[SevenNet-l3i5 (machine-learned potential)] Ag2Ga2SeS3 (P1), -1.2% biaxial strain in the (001) plane (remark: doubtful): energy relative to the unstrained cell = 1.526 meV/atom, mean in-plane stress, positive in tension = -0.874 GPa